## La3TiAlS7 (P63)
r2SCAN+rVV10 results
largest spin moment on one atom: 1.310 μB